First-principles data

| Formula | System | Method | Remark | Result |
|---|---|---|---|---|
| gas-phase reaction Al(Me-amd)I2 → Al(CH3)I2 + CH3NCNCH3 | Me-amd: N,N'-dimethylacetamidinate | RPBE//PBE0-D3(BJ) | the same calculation in ωB97M-V missed its lab check on main-group barriers; a bond opens before this saddle, over an unknown barrier | activation enthalpy at 298 K (one step) 220.9 kJ/mol |
| gas-phase oxidative addition of H2O to Rh(acac) giving RhH(acac)(OH) | acac: acetylacetonate | PBE0-D3(BJ)//ωB97X-D3(BJ) | the same calculation in ωB97M-V missed its lab check on activation energies; a ground state's spin is unsure | activation enthalpy at 298 K (from separated reactants, singlet path) -6.8 kJ/mol |
| the gas-phase reaction AlH2(OiPr) → AlH3 + Me2CO | - | CCSD(T)//PBE0-D3(BJ) | not checked against measurements; the saddle lies below the separated products | activation enthalpy at 298 K (one step) 136.3 kJ/mol |
| gas-phase reaction TiCp(NMe2)3 + H2 → TiCpH(NMe2)2 + HNMe2 | - | ωB97M(2)//PBE0-D3(BJ) | not checked against measurements | activation enthalpy at 298 K (one step, from separated reactants) 123.5 kJ/mol |
| the gas-phase abstraction TiCl4 + CH3 → TiCl3 + CH3Cl | - | PW6B95-D3(BJ)//ωB97X-D3(BJ) | the same calculation in ωB97M-V missed its lab check on activation energies | activation enthalpy at 298 K (from separated reactants, doublet path) 28.2 kJ/mol |
| gas-phase reaction GaH2(OEt) → GaH3 + MeCHO | - | PBE0-D3(BJ) | not checked against measurements; the saddle lies below the separated products | activation enthalpy at 298 K (one step) 117.9 kJ/mol; activation entropy at 298 K and 1 bar (one step) -8 J/(mol K) |
| gas-phase reaction IrF6 + NH3 → IrF5(NH2) + HF | - | r²SCAN-D4//PBE0-D3(BJ) | not checked against measurements; the barrier from the reactants' complex may be much higher | activation enthalpy at 298 K (one step, from separated reactants) 122.4 kJ/mol |
| gas-phase reaction In(OEt) → In(OH) + C2H4 | - | CCSD(T)//PBE0-D3(BJ) | not checked against measurements | activation enthalpy at 298 K (one step) 256.0 kJ/mol |
| the gas-phase reaction MoBr5 + NH3 → MoBr4(NH2) + HBr | - | ωB97M-V//PBE0-D3(BJ) | not checked against measurements; the barrier from the reactants' complex may be much higher | activation enthalpy at 298 K (one step, from separated reactants) 35.8 kJ/mol; Gibbs energy of activation at 298 K and 1 bar (one step, from separated reactants) 84 kJ/mol; Gibbs energy of activation at 500 K and 1 bar (one step, from separated reactants) 117 kJ/mol; Gibbs energy of activation at 700 K and 1 bar (one step, from separated reactants) 151 kJ/mol |
| gas-phase reaction TiCl3(StBu) → TiCl3(SH) + Me2C=CH2 | - | ωB97M-V | not checked against measurements; a lower saddle may have been missed | activation enthalpy at 298 K (one step) 144.0 kJ/mol; Gibbs energy of activation at 298 K and 1 bar (one step) 140 kJ/mol; Gibbs energy of activation at 500 K and 1 bar (one step) 138 kJ/mol; Gibbs energy of activation at 700 K and 1 bar (one step) 136 kJ/mol; activation entropy at 298 K and 1 bar (one step) 15 J/(mol K) |
| the gas-phase addition MoO2Br2 + NH3 → MoO(NH2)(OH)Br2 | - | CCSD(T)//ωB97X-D3(BJ) | not checked against measurements; its basis overbinds saddles with such heavy atoms, so the barrier is probably too low | activation enthalpy at 298 K (from separated reactants, singlet path) 104.4 kJ/mol |
| gas-phase reaction Ag(dmap) + H2O → Ag(OH) + Hdmap | dmap: 1-dimethylamino-2-propoxo | CCSD(T)//PBE0-D3(BJ) | not checked against measurements; the saddle lies below the separated products; the reactants first form a complex; the barrier from the reactants' complex may be much higher | activation enthalpy at 298 K (one step, from separated reactants) -61.9 kJ/mol |
| metathesis reaction TiF4 + SiCl4 → TiClF3 + SiCl3F in the gas phase | - | r²SCAN-D4//ωB97X-D3(BJ) | not checked against measurements | activation enthalpy at 298 K (from separated reactants, singlet path) 71.0 kJ/mol |
| gas-phase reaction Ni(dmap)2 + HF → NiF(dmap) + Hdmap | dmap: 1-dimethylamino-2-propoxo | ωB97M-V//PBE0-D3(BJ) | not checked against measurements; the saddle lies below the separated products; unsure, as CCSD(T) disagrees; a ground state's spin is unsure; spin-contaminated; the reactants first form a complex; the products need a change of spin; the barrier from the reactants' complex may be much higher | activation enthalpy at 298 K (one step, from separated reactants) -33.6 kJ/mol; Gibbs energy of activation at 298 K and 1 bar (one step, from separated reactants) 9 kJ/mol; Gibbs energy of activation at 500 K and 1 bar (one step, from separated reactants) 38 kJ/mol; Gibbs energy of activation at 700 K and 1 bar (one step, from separated reactants) 68 kJ/mol |
| gas-phase reaction HfCpCl3 + SiH(OSiH3)3 → Hf(Si(OSiH3)3)Cl3 + CpH | second reactant: a molecular model of a hydride; surface modeled: silica | r²SCAN-D4//ωB97X-D3(BJ) | not checked against measurements; the saddle lies below the separated products; another of the model's groups binds in the highest saddle, which may lie too low | activation enthalpy at 298 K (from separated reactants, singlet path) 228.0 kJ/mol |
| gas-phase reaction Al(CH3CH(CH2)CH3)2Cl → Al(CH3CH(CH2)CH3)(CH3)Cl + CH3CHCH2 | - | RPBE//PBE0-D3(BJ) | the same calculation in ωB97M-V missed its lab check on main-group barriers | activation enthalpy at 298 K (one step) 134.7 kJ/mol |